DFT results

Ca4IrRhAg2N2 (space group I4/mmm, no. 139)
functional: SOGGA11
enthalpy of formation: -0.4 eV/atom

Ti3FeRh2 (space group P4/mmm)
functional: r2SCAN
remark: doubtful
DOS near EF (about ±0.2 eV): 0.808 states/eV per atom

Sr4AlGa3O10 (space group Fmm2, no. 42)
functional: r2SCAN
atomic volume: 13 Å^3/atom

Ni4AgAl5 (space group P4/mmm, no. 123)
functional: PBEsol
electron-phonon resistivity at 300 K: 7 μΩ-cm

CrB (chromium monoboride) (space group Cmcm, no. 63), +3.6% shear strain between [100] and [010]
functional: PBEsol+DMFT
largest long-lived d-shell local moment in the paramagnetic state: 0.233 Bohr magnetons
maximum short-time (τ = 0) d-shell moment: 1.871 Bohr magnetons
quasiparticle mass enhancement: 1.264

Cu3Si (tricopper silicide) (space group Pmm2, no. 25)
functional: PBEsol
atomic volume: 12 Å^3/atom

Na4GaI5 (space group I4/m)
functional: r2SCAN
calculated density: 3.852 g/cm3
mean nearest-neighbor separation: 3.226 Å
lattice parameter a: 10.28 Å
unit cell dimension c: 6.502 Å
⟨d⟩ from the Na site to its 6 NNs: 3.242 Å

K2PtS2 (space group Immm, no. 71), +3% biaxial strain in the (010) plane
functional: r2SCAN
static εr: 9

BaSr2Al4O9 (space group R-3m, no. 166)
functional: revM06
calculated Eg: 6.9 eV

HfMnAu4 (space group P4/mmm, no. 123)
functional: HSE06
magnetic moment per atom: 0.7 μB/atom

cubic thorium oxide, at 12 GPa
functional: HSE06
calculated Eg: 6.2 eV
observed: ThO2 (Fm-3m) at ambient pressure: band gap 5.5 eV (approximate)

NaRuF6 (space group R-3), +0.5% biaxial strain in the (0001) plane
functional: r2SCAN+rVV10
magnetic moment per atom: 0.4 μB/atom